DFT results

| Compound | Symmetry | Method | Remark | Highest zone-center phonon [cm-1] |
|---|---|---|---|---|
| monoclinic NbHfNO3 | No. 4 | MACE-MPA-0 (machine-learned potential) | without LO-TO splitting | 709 |